Relaxed structures from a DFT study of Al in place of Zr paired with a vacancy of O at the 180° domain wall on (010) in polar orthorhombic (Pca21) ZrO2

They can include metastable forms and reference structures, such as a clean host or a free molecule. Learned potentials proposed many of the starting structures, and made any amorphous part.

The defect with the wall at one place (AlO175Zr87, charge +1), relaxed in r2SCAN+rVV10:
263
Lattice="5.0826 5.2714 0 -5.0826 5.2714 0 0.0003 -0.0006 55.8337" pbc="T T T"
O -1.237 1.587 0.05
O -3.777 6.369 0.047
O 1.306 6.369 0.046
O -1.237 6.858 0.05
Zr 0.062 2.671 1.26
Zr -2.485 5.277 1.26
Zr 2.597 5.277 1.26
Zr 0.062 7.942 1.26
O 1.333 1.649 2.514
O -1.237 3.686 2.523
O -3.778 4.253 2.523
O 1.305 4.253 2.523
O -1.209 6.29 2.517
O 3.874 6.29 2.517
O 1.333 6.921 2.514
O -1.237 8.958 2.522
Zr -2.517 2.67 3.813
Zr 2.566 2.67 3.813
Zr -5.065 5.259 3.812
Zr 0.018 5.259 3.812
O -1.22 1.567 4.996
O -3.76 6.356 4.993
O 1.322 6.356 4.993
O -1.22 6.838 4.996
O 1.391 3.756 5.141
O -1.151 4.165 5.138
O 3.931 4.165 5.138
O 1.391 9.028 5.141
Zr 0.101 2.531 6.29
Zr -2.444 5.386 6.289
Zr 2.639 5.386 6.289
Zr 0.101 7.803 6.29
O -0.711 0.753 7.319
O -0.711 6.024 7.319
O -3.253 7.16 7.32
O 1.83 7.16 7.32
O -0.768 3.402 7.907
O -3.309 4.51 7.907
O 1.774 4.51 7.907
O -0.768 8.673 7.907
Zr -2.512 2.783 8.971
Zr 2.571 2.783 8.971
Zr 0.028 5.127 8.97
Zr 0.028 10.399 8.97
O -1.227 1.437 9.984
O -3.768 6.472 9.984
O 1.314 6.472 9.984
O -1.227 6.708 9.984
O 1.314 3.841 10.334
O -1.227 4.067 10.334
O 3.856 4.067 10.334
O 1.314 9.113 10.334
Zr 0.034 2.482 11.345
Zr -2.508 5.425 11.345
Zr 2.575 5.424 11.345
Zr 0.034 7.753 11.345
O 1.845 1.923 12.358
O -0.696 5.982 12.357
O 4.387 5.982 12.357
O 1.845 7.194 12.358
O -0.697 3.343 13.04
O -3.238 4.561 13.04
O 1.845 4.561 13.04
O -0.697 8.614 13.04
Zr -2.514 2.789 14.042
Zr 2.568 2.788 14.042
Zr 0.026 5.113 14.041
Zr 0.026 10.385 14.041
O -1.244 1.425 15.064
O -3.785 6.474 15.064
O 1.297 6.475 15.064
O -1.244 6.697 15.064
O 1.305 3.83 15.414
O -1.236 4.07 15.414
O 3.847 4.07 15.414
O 1.305 9.101 15.414
Zr 0.01 2.486 16.415
Zr -2.531 5.411 16.417
Zr 2.551 5.411 16.417
Zr 0.011 7.758 16.415
O 1.749 1.864 17.49
O -0.791 6.033 17.489
O 4.291 6.033 17.49
O 1.749 7.136 17.489
O -0.735 3.376 18.079
O -3.276 4.52 18.08
O 1.807 4.52 18.079
O -0.735 8.648 18.079
Zr -2.473 2.741 19.097
Zr 2.61 2.741 19.097
Zr 0.065 5.151 19.097
Zr 0.066 10.422 19.097
O -1.199 1.509 20.259
O -3.741 6.379 20.261
O 1.342 6.379 20.26
O -1.199 6.781 20.258
O 1.29 3.702 20.404
O -1.251 4.185 20.407
O 3.832 4.186 20.407
O 1.29 8.973 20.404
Zr -0.021 2.599 21.572
Zr -2.568 5.283 21.572
Zr 2.514 5.283 21.572
Zr -0.021 7.87 21.571
O 1.24 1.579 22.877
O -1.245 3.62 22.889
O -3.787 4.251 22.886
O 1.295 4.251 22.886
O -1.3 6.292 22.876
O 3.782 6.292 22.877
O 1.241 6.851 22.875
O -1.245 8.892 22.888
Zr -0.01 5.255 24.122
Zr -2.544 7.879 24.122
Zr 2.537 7.879 24.122
Zr -0.008 10.527 24.123
O 1.229 3.679 25.347
O 1.228 8.95 25.348
O -1.312 4.177 25.35
O 3.771 4.178 25.35
O -1.442 1.506 25.504
O -3.984 6.35 25.509
O 1.1 6.349 25.506
O -1.441 6.777 25.503
Zr -0.121 2.718 26.607
Zr -2.664 5.134 26.609
Zr 2.418 5.135 26.606
Zr -0.121 7.989 26.607
O -1.855 3.358 27.676
O 3.229 3.359 27.676
O 0.69 4.489 27.676
O 0.688 9.761 27.679
O 0.694 1.853 28.272
O -1.845 5.998 28.268
O 3.239 6 28.269
O 0.697 7.12 28.266
Zr -0.097 0.113 29.29
Zr -0.093 5.381 29.289
Zr -2.636 7.739 29.29
Zr 2.449 7.729 29.288
O 1.169 3.807 30.346
O -1.374 4.031 30.339
O 3.706 4.048 30.34
O 1.166 9.075 30.344
O -3.945 6.439 30.696
O 1.141 6.44 30.684
O -1.402 6.668 30.686
O 3.677 6.672 30.704
Zr -2.658 5.071 31.648
Zr -0.113 2.756 31.677
Zr 2.426 5.091 31.679
Zr -0.116 8.023 31.662
O -1.932 3.318 32.73
O 3.143 3.317 32.69
O 0.607 4.533 32.707
O 0.627 9.788 32.735
O 0.569 1.898 33.409
O -1.962 5.947 33.374
O 3.131 5.95 33.442
O 0.59 7.183 33.38
Zr -0.185 5.389 34.349
Zr -2.651 7.686 34.346
Zr 4.957 5.381 34.372
Zr 2.398 7.715 34.393
O 3.68 3.984 35.35
O 1.144 3.794 35.381
O -1.418 4.016 35.424
O 1.126 9.053 35.511
O -3.951 6.404 35.748
O 1.086 6.407 35.691
O -1.422 6.689 35.772
O 3.631 6.599 35.912
Zr 2.325 5.002 36.576
Zr -0.09 2.706 36.795
Zr -2.68 5.09 36.811
Zr -0.114 8.032 36.823
O -1.818 3.301 37.813
O 3.219 3.497 37.796
O 0.699 4.44 37.794
O 0.702 9.75 38.016
O -1.709 6.071 38.349
O 0.996 7.007 38.286
O 0.683 1.746 38.412
Zr 0.002 5.452 39.447
Zr -2.614 7.737 39.418
Zr 2.445 7.923 39.518
Al -4.919 5.389 39.599
O 3.9 4.206 40.341
O -1.26 1.42 40.434
O 1.27 3.85 40.408
O -1.285 4.151 40.44
O 1.255 9.18 40.51
O -3.858 6.44 40.766
O 1.25 6.537 40.789
O -1.301 6.774 40.752
Zr 2.582 5.147 41.725
Zr -0.022 2.794 41.778
Zr -2.542 5.182 41.837
Zr -0.029 8.121 41.827
O -1.827 3.343 42.733
O 3.249 3.389 42.743
O 0.721 4.577 42.747
O -4.334 4.582 42.837
O 0.774 1.953 43.432
O 3.343 6.057 43.359
O -1.775 6.032 43.473
O 0.737 7.222 43.469
Zr 0.023 0.204 44.501
Zr 0.038 5.449 44.477
Zr -2.516 7.791 44.5
Zr 2.55 7.788 44.484
O -1.272 4.089 45.441
O 3.808 4.098 45.442
O 1.272 3.878 45.459
O 1.276 9.151 45.475
O -1.257 1.455 45.811
O -3.787 6.532 45.83
O 1.3 6.514 45.823
O -1.246 6.722 45.84
Zr 0.012 2.83 46.857
Zr -2.518 5.144 46.852
Zr 2.557 5.144 46.859
Zr 0.019 8.097 46.858
O -1.809 3.373 47.831
O -4.353 4.606 47.834
O 0.728 4.602 47.831
O -1.81 8.643 47.83
O 0.739 1.961 48.525
O -1.802 6.013 48.529
O 3.286 6.019 48.52
O 0.745 7.227 48.522
Zr 0.019 0.186 49.555
Zr 0.016 5.457 49.556
Zr -2.524 7.784 49.554
Zr 2.56 7.786 49.556
O 1.271 3.872 50.541
O -1.27 4.097 50.542
O 3.812 4.098 50.54
O 1.271 9.142 50.542
O -1.253 1.464 50.893
O -3.793 6.505 50.894
O 1.289 6.505 50.892
O -1.252 6.736 50.894
Zr 0.026 2.81 51.931
Zr -2.516 5.156 51.93
Zr 2.567 5.156 51.929
Zr 0.026 8.082 51.931
O -1.727 3.422 52.967
O -4.268 4.544 52.967
O 0.814 4.543 52.966
O -1.728 8.694 52.966
O 0.781 1.914 53.559
O -1.76 6.051 53.558
O 3.323 6.051 53.557
O 0.781 7.185 53.558
Zr -0.032 0.134 54.612
Zr -0.032 5.405 54.612
Zr -2.57 7.825 54.613
Zr 2.512 7.825 54.612
O 1.201 3.769 55.735
O -1.341 4.187 55.732
O 3.741 4.187 55.732
O 1.201 9.04 55.735

The defect with the wall at one place (AlO175Zr87, charge +1), relaxed in r2SCAN+rVV10:
263
Lattice="5.0826 5.2714 0 -5.0826 5.2714 0 0.0003 -0.0006 55.8337" pbc="T T T"
O -1.365 1.586 0.075
O -3.908 6.376 0.082
O 1.175 6.376 0.082
O -1.364 6.857 0.075
Zr -0.057 2.699 1.23
Zr -2.586 5.276 1.231
Zr 2.497 5.277 1.232
Zr -0.058 7.97 1.23
O -1.313 3.719 2.545
O -3.855 4.28 2.546
O 1.227 4.28 2.545
O -1.312 8.99 2.547
O 1.149 1.68 2.566
O -1.39 6.319 2.559
O 3.693 6.318 2.561
O 1.149 6.952 2.565
Zr 2.46 2.693 3.779
Zr -0.069 5.323 3.781
Zr 5.014 5.323 3.783
Zr 2.46 7.965 3.78
O -1.313 1.633 5.017
O -3.858 6.4 5.024
O 1.225 6.401 5.021
O -1.314 6.905 5.015
O 1.37 3.799 5.169
O -1.17 4.235 5.178
O 3.914 4.237 5.181
O 1.37 9.07 5.171
Zr 0.039 2.598 6.265
Zr -2.497 5.445 6.268
Zr 2.583 5.446 6.265
Zr 0.036 7.867 6.267
O -0.779 6.102 7.346
O -0.792 0.841 7.359
O 1.758 1.945 7.351
O 1.759 7.22 7.35
O -0.779 3.47 7.931
O -3.321 4.582 7.93
O 1.759 4.585 7.924
O -0.781 8.742 7.93
Zr -2.515 2.842 8.941
Zr 2.556 2.849 8.943
Zr 0.02 5.207 8.947
Zr 0.017 10.478 8.943
O -1.238 1.523 10.036
O -3.797 6.537 10.013
O 1.296 6.54 10.016
O -1.25 6.786 10.002
O -3.747 3.905 10.345
O 1.328 3.9 10.34
O -1.206 4.155 10.362
O 3.877 4.163 10.36
Zr 0.037 2.573 11.335
Zr -2.52 5.488 11.315
Zr 2.576 5.506 11.343
Zr 0.042 7.841 11.314
O 1.814 1.964 12.381
O -0.759 6.105 12.382
O 1.816 7.267 12.408
O -0.762 0.847 12.493
O 1.833 4.616 13.001
O -0.668 8.718 13.031
O -0.676 3.421 13.074
O -3.205 4.61 13.063
Zr 2.655 2.84 13.97
Zr 0.028 5.236 13.986
Zr -2.445 2.851 14.055
Zr -4.978 5.195 14.054
O 1.335 6.54 15.03
O -3.734 6.55 15.084
O -1.184 6.841 15.106
O 1.378 3.936 15.309
O -1.185 1.524 15.409
O -3.713 3.871 15.43
O -1.163 4.224 15.416
O 3.904 4.196 15.431
Zr 2.471 5.438 16.337
Zr 0.192 2.723 16.398
Zr -2.514 5.465 16.497
Zr 0.06 7.863 16.466
O 1.771 1.909 17.482
O -0.76 6.133 17.515
O 1.829 7.127 17.45
O 1.653 4.481 17.927
O -0.794 3.269 18.043
O -3.344 4.544 18.111
O -0.725 8.996 18.062
Zr 2.646 2.848 19.1
Zr -0.023 5.083 19.135
Zr -2.512 2.709 19.151
Al 0.304 9.996 19.364
O -3.974 6.208 20.132
O 1.239 6.36 20.107
O -1.325 6.701 20.109
O -1.345 1.442 20.158
O 1.329 3.735 20.393
O -1.243 4.045 20.449
O 1.309 8.953 20.482
O -1.15 9.342 20.454
Zr 0.001 2.373 21.46
Zr -2.582 5.356 21.499
Zr 2.579 5.362 21.482
Zr -0.025 7.655 21.549
O -3.263 7.131 22.44
O -0.755 5.911 22.474
O 4.332 5.93 22.511
O 1.784 7.108 22.488
O -0.762 3.278 23.136
O 1.779 4.473 23.131
O -3.322 4.476 23.15
O -0.773 8.56 23.171
Zr -2.563 2.719 24.184
Zr 2.5 2.724 24.189
Zr -0.026 5.032 24.178
Zr -0.038 10.315 24.21
O -1.286 1.353 25.173
O -3.826 6.419 25.152
O 1.256 6.412 25.16
O -1.286 6.622 25.153
O 1.239 3.785 25.53
O -1.297 3.984 25.529
O 3.774 3.979 25.542
O 1.244 9.055 25.536
Zr -2.566 5.363 26.547
Zr -0.031 7.675 26.547
Zr -0.029 2.41 26.557
Zr 2.508 5.367 26.553
O -0.741 5.905 27.531
O 4.343 5.907 27.535
O -3.28 7.138 27.529
O 1.799 7.138 27.536
O -0.748 3.279 28.23
O -3.285 4.501 28.229
O 1.79 4.496 28.228
O -0.744 8.547 28.229
Zr -2.571 2.728 29.248
Zr 2.514 2.727 29.246
Zr -0.026 10.323 29.248
Zr -0.028 5.053 29.25
O -1.286 1.367 30.24
O -3.827 6.418 30.238
O 1.255 6.417 30.241
O -1.285 6.638 30.24
O 1.245 3.777 30.594
O -1.297 4.008 30.595
O 3.785 4.007 30.593
O 1.245 9.049 30.596
Zr -0.038 2.431 31.619
Zr -2.579 5.359 31.617
Zr 2.505 5.358 31.617
Zr -0.039 7.702 31.62
O 1.714 1.819 32.663
O -0.829 5.973 32.663
O 4.254 5.972 32.663
O 1.714 7.091 32.663
O -0.786 3.327 33.257
O -3.329 4.466 33.255
O 1.753 4.466 33.255
O -0.787 8.599 33.257
Zr -2.524 2.694 34.298
Zr 2.558 2.694 34.298
Zr 0.023 5.11 34.298
Zr 0.023 10.382 34.298
O -1.22 1.476 35.432
O -3.76 6.336 35.425
O 1.322 6.336 35.426
O -1.22 6.747 35.432
O 1.232 3.664 35.58
O -1.311 4.15 35.574
O 3.771 4.149 35.574
O 1.232 8.935 35.58
Zr -0.076 2.579 36.775
Zr -2.605 5.249 36.774
Zr 2.478 5.249 36.774
Zr -0.076 7.85 36.775
O 1.22 1.569 38.046
O -1.329 3.61 38.043
O -3.868 4.238 38.049
O 1.214 4.238 38.049
O -1.323 6.278 38.047
O 3.759 6.278 38.048
O 1.219 6.841 38.046
O -1.329 8.881 38.043
Zr 2.498 2.597 39.325
Zr -0.031 5.271 39.324
Zr 5.051 5.27 39.324
Zr 2.498 7.868 39.325
O 1.204 3.698 40.52
O -1.339 4.183 40.514
O 3.743 4.183 40.514
O 1.204 8.97 40.52
O -1.423 1.511 40.667
O -3.963 6.373 40.661
O 1.12 6.373 40.661
O -1.423 6.782 40.667
Zr -0.128 2.737 41.8
Zr -2.663 5.154 41.8
Zr 2.42 5.154 41.8
Zr -0.128 8.009 41.8
O -1.857 3.382 42.839
O 3.225 3.382 42.839
O 0.682 4.52 42.837
O 0.682 9.791 42.837
O 0.728 1.874 43.429
O -1.815 6.03 43.429
O 3.268 6.03 43.429
O 0.728 7.145 43.429
Zr -0.064 0.145 44.478
Zr -0.064 5.416 44.478
Zr -2.607 7.761 44.481
Zr 2.476 7.761 44.481
O 1.193 3.839 45.501
O -1.349 4.072 45.5
O 3.734 4.072 45.5
O 1.193 9.11 45.501
O -1.356 1.432 45.852
O -3.898 6.479 45.852
O 1.185 6.479 45.852
O -1.356 6.704 45.852
Zr -0.074 2.794 46.85
Zr -0.074 8.065 46.85
Zr -2.614 5.122 46.851
Zr 2.469 5.122 46.851
O -1.887 3.354 47.871
O 3.196 3.354 47.871
O 0.653 4.566 47.871
O 0.653 9.837 47.871
O 0.646 1.937 48.556
O -1.897 5.986 48.556
O 3.186 5.986 48.556
O 0.646 7.208 48.556
Zr -0.076 0.165 49.544
Zr -0.076 5.437 49.544
Zr -2.618 7.761 49.546
Zr 2.464 7.761 49.546
O 1.196 3.856 50.575
O -1.346 4.075 50.575
O 3.737 4.075 50.575
O 1.196 9.127 50.575
O -1.36 1.45 50.926
O -3.902 6.482 50.927
O 1.181 6.482 50.927
O -1.36 6.721 50.926
Zr -0.064 2.796 51.914
Zr -2.604 5.14 51.918
Zr 2.478 5.141 51.918
Zr -0.064 8.067 51.914
O -1.798 3.422 53.002
O 3.285 3.422 53.002
O -4.34 4.516 53.002
O 0.743 4.516 53.002
O 0.672 1.905 53.586
O -1.871 6.036 53.588
O 3.211 6.036 53.588
O 0.672 7.176 53.586
Zr -0.129 0.134 54.594
Zr 2.405 2.545 54.594
Zr -0.129 5.406 54.594
Zr 2.405 7.817 54.593
O 1.138 3.78 55.764
O -1.402 4.179 55.768
O 3.681 4.179 55.769
O 1.139 9.052 55.764

The defect with the wall at one place (AlO175Zr87, charge +1), relaxed in r2SCAN+rVV10:
263
Lattice="5.0826 5.2714 0 -5.0826 5.2714 0 0.0003 -0.0006 55.8337" pbc="T T T"
O -1.292 1.567 0.067
O -3.832 6.356 0.064
O 1.251 6.356 0.064
O -1.292 6.839 0.067
Zr 0.011 2.661 1.256
Zr -2.537 5.255 1.255
Zr 2.546 5.255 1.255
Zr 0.011 7.932 1.256
O 1.253 1.632 2.536
O -1.28 3.671 2.534
O -3.82 4.235 2.535
O 1.262 4.235 2.535
O -1.289 6.274 2.539
O 3.794 6.274 2.539
O 1.254 6.903 2.536
O -1.28 8.942 2.534
Zr 2.515 2.648 3.806
Zr -0.032 5.248 3.806
Zr 5.051 5.248 3.806
Zr 2.516 7.919 3.806
O -1.273 1.551 5.008
O -3.814 6.337 5.004
O 1.269 6.337 5.004
O -1.273 6.823 5.008
O 1.361 3.738 5.155
O -1.181 4.15 5.152
O 3.902 4.15 5.152
O 1.361 9.009 5.155
Zr 0.06 2.515 6.283
Zr -2.485 5.369 6.283
Zr 2.598 5.369 6.283
Zr 0.059 7.786 6.283
O 1.791 1.873 7.327
O -0.75 6.006 7.326
O 4.333 6.006 7.326
O 1.79 7.144 7.327
O -0.792 3.379 7.92
O -3.333 4.499 7.92
O 1.75 4.499 7.92
O -0.792 8.65 7.92
Zr -2.544 2.767 8.964
Zr 2.538 2.767 8.964
Zr -0.004 5.11 8.963
Zr -0.004 10.381 8.963
O -1.264 1.416 9.988
O -3.805 6.459 9.988
O 1.277 6.459 9.988
O -1.264 6.687 9.988
O 1.289 3.826 10.343
O -1.252 4.047 10.343
O 3.83 4.047 10.343
O 1.289 9.098 10.344
Zr 0.004 2.463 11.333
Zr -2.537 5.409 11.334
Zr 2.546 5.409 11.334
Zr 0.005 7.734 11.333
O 1.827 1.91 12.353
O -0.714 5.96 12.352
O 4.369 5.959 12.353
O 1.827 7.182 12.353
O -0.71 3.317 13.051
O -3.249 4.552 13.052
O 1.833 4.552 13.051
O -0.709 8.588 13.051
Zr -2.543 2.777 14.032
Zr 2.541 2.776 14.031
Zr -0.002 5.09 14.03
Zr -0.001 10.361 14.031
O -1.273 1.393 15.046
O -3.816 6.471 15.047
O 1.267 6.473 15.044
O -1.275 6.664 15.045
O 1.282 3.831 15.423
O -1.257 4.031 15.427
O 3.825 4.034 15.426
O 1.283 9.104 15.427
Zr -0.004 2.454 16.387
Zr -2.545 5.407 16.393
Zr 2.534 5.408 16.387
Zr -0.006 7.726 16.39
O 1.814 1.9 17.422
O -0.718 5.955 17.417
O 4.351 5.965 17.427
O 1.819 7.175 17.422
O -0.705 3.31 18.121
O -3.237 4.549 18.124
O 1.836 4.547 18.11
O -0.701 8.583 18.117
Zr -2.523 2.763 19.086
Zr 2.548 2.772 19.087
Zr 0.009 5.08 19.086
Zr 0.005 10.364 19.087
O 1.276 6.449 20.121
O -3.82 6.458 20.131
O -1.275 6.658 20.116
O -1.26 1.411 20.156
O 1.289 3.797 20.468
O -1.239 4.044 20.508
O 3.836 4.055 20.478
O 1.299 9.081 20.478
Zr -2.559 5.389 21.439
Zr 0.012 7.725 21.435
Zr -0.008 2.477 21.488
Zr 2.527 5.398 21.471
O -0.85 6.021 22.54
O 1.705 1.792 22.557
O 4.222 6.035 22.626
O 1.736 7.121 22.56
O 1.738 4.467 23.078
O -0.73 8.62 23.087
O -0.73 3.295 23.234
O -3.242 4.447 23.161
Zr 2.634 2.741 24.093
Zr 0.001 5.154 24.123
Zr 0.134 10.385 24.097
Zr -2.485 2.697 24.224
O 1.294 6.386 25.197
O 3.85 4.219 25.35
O -3.802 6.418 25.266
O -1.243 6.823 25.325
O 1.341 3.777 25.417
O -1.257 4.25 25.52
O 1.311 8.999 25.56
O -1.339 1.53 25.713
Zr 2.434 5.228 26.511
Zr 0.043 2.75 26.621
Zr -2.699 5.34 26.678
Zr -0.061 7.877 26.656
O -1.445 8.942 27.747
O 1.296 1.649 27.79
O 1.515 6.876 27.771
O 1.153 4.299 27.875
O -1.222 6.278 27.89
O -1.28 3.43 28.022
O -3.935 4.33 28.127
Zr 2.492 2.663 29.143
Zr -0.093 5.201 29.242
Zr 2.412 7.941 29.296
Al 0.278 10.163 29.606
O 3.804 4.302 30.274
O 1.193 3.643 30.383
O -4.012 6.234 30.448
O 1.109 6.322 30.441
O -1.481 1.624 30.519
O -1.403 4.263 30.454
O -1.451 6.882 30.494
O 1.178 8.915 30.575
Zr -0.117 2.667 31.715
Zr 2.501 5.255 31.654
Zr -2.674 5.285 31.795
Zr -0.17 7.881 31.809
O 3.421 3.589 32.776
O 0.924 4.393 32.772
O -1.593 3.597 32.858
O -4.156 4.353 32.904
O 1.146 1.682 33.049
O -1.397 6.295 33.08
O 3.665 6.256 33.072
O 1.115 6.959 33.1
Zr 0 0.139 34.348
Zr 0.034 5.365 34.311
Zr -2.536 7.835 34.344
Zr 2.54 7.843 34.333
O 1.233 3.789 35.382
O -1.299 4.174 35.407
O 3.774 4.16 35.373
O 1.247 9.057 35.431
O -1.31 1.505 35.647
O 1.234 6.444 35.642
O -3.841 6.473 35.634
O -1.307 6.772 35.638
Zr -0.045 2.809 36.763
Zr -2.579 5.158 36.758
Zr 2.505 5.16 36.757
Zr -0.039 8.06 36.76
O 3.255 3.383 37.734
O -4.372 4.58 37.744
O 0.722 4.577 37.74
O -1.82 3.389 37.753
O 0.764 1.924 38.384
O -1.772 6.039 38.384
O 3.305 6.038 38.384
O 0.768 7.193 38.387
Zr 0.004 0.178 39.447
Zr 0.004 5.449 39.448
Zr -2.537 7.779 39.444
Zr 2.546 7.779 39.452
O 1.25 3.869 40.417
O -1.29 4.087 40.42
O 3.791 4.086 40.415
O 1.251 9.14 40.419
O -1.273 1.442 40.789
O -3.812 6.514 40.786
O 1.269 6.512 40.788
O -1.272 6.714 40.786
Zr -0.006 2.82 41.811
Zr -2.549 5.134 41.811
Zr 2.535 5.133 41.81
Zr -0.007 8.091 41.811
O -1.845 3.355 42.785
O -4.386 4.598 42.784
O 0.698 4.597 42.785
O -1.845 8.626 42.784
O 0.71 1.951 43.489
O -1.83 5.998 43.49
O 3.251 5.998 43.49
O 0.71 7.223 43.49
Zr -0.001 0.181 44.51
Zr -0.001 5.452 44.51
Zr -2.542 7.767 44.509
Zr 2.54 7.768 44.509
O 1.254 3.875 45.479
O -1.286 4.071 45.479
O 3.796 4.071 45.479
O 1.254 9.146 45.479
O -1.276 1.432 45.862
O -3.817 6.513 45.861
O 1.266 6.513 45.861
O -1.276 6.704 45.862
Zr -0.005 2.816 46.867
Zr -2.547 5.128 46.866
Zr 2.536 5.128 46.866
Zr -0.005 8.087 46.867
O -1.84 3.354 47.853
O -4.381 4.588 47.853
O 0.702 4.588 47.853
O -1.84 8.626 47.853
O 0.7 1.948 48.553
O -1.84 5.993 48.553
O 3.242 5.993 48.553
O 0.7 7.219 48.553
Zr -0.016 0.172 49.564
Zr -0.016 5.443 49.565
Zr -2.557 7.767 49.564
Zr 2.526 7.767 49.564
O 1.244 3.859 50.562
O -1.297 4.078 50.561
O 3.785 4.078 50.561
O 1.244 9.13 50.562
O -1.292 1.447 50.917
O -3.833 6.489 50.917
O 1.25 6.489 50.917
O -1.292 6.718 50.917
Zr -0.008 2.796 51.934
Zr -2.55 5.138 51.933
Zr 2.532 5.138 51.933
Zr -0.008 8.067 51.934
O -1.76 3.409 52.986
O -4.301 4.525 52.986
O 0.782 4.525 52.986
O -1.76 8.68 52.986
O 0.732 1.9 53.579
O -1.809 6.032 53.578
O 3.274 6.032 53.578
O 0.732 7.172 53.579
Zr -0.076 0.12 54.614
Zr -0.076 5.391 54.614
Zr -2.615 7.807 54.614
Zr 2.468 7.807 54.614
O 1.17 3.757 55.754
O -1.372 4.166 55.751
O 3.711 4.166 55.751
O 1.17 9.029 55.754
